Crystal; Symmetry; Functional; Result
InSe2O5F; No. 20; r2SCAN shifted to the HSE06 gap; "refractive index n (λ → ∞) 1.84; ε_inf 3.40; n(589 nm) 1.88; zero-frequency electronic birefringence Δn(0) 0.043; birefringence at 589 nm 0.045; V_d 32"
HfTi7N8; No. 225; r²SCAN; theoretical band-gap energy 0.00 eV
PtTe; R-3m; r2SCAN+rVV10; "ε′(633 nm) 1.6; imaginary permittivity ε″ at 633 nm 25"
Ni5PdS8; No. 216; r²SCAN; net magnetization 0.04 μB/atom
Y2TaNbGe2; P-4m2; r²SCAN; "magnitude of the Ge quadrupole coupling constant 1.40 MHz; highest ν_NQR(Ge) 0.230 MHz"
CdIrBr6; C2/m; HSE; size of the largest magnetic moment inside any iridium atomic sphere 0.58 μB
NaCu2PaCl8; P-1; r2SCAN + spin-orbit coupling; "spin-orbit-induced spin splitting in the valence band 0.00 meV; VB spin-splitting coefficient α 0.00 eV Å; spin splitting of the conduction band 0.00 meV; k-linear conduction-band spin-splitting coefficient 0.00 eV Å"
KTlTe; No. 62; r2SCAN+rVV10; "average Bader volume per K atom 21.9 Å3; average Bader volume per Tl atom 36.3 Å3; average Bader volume per Te atom 49.9 Å3"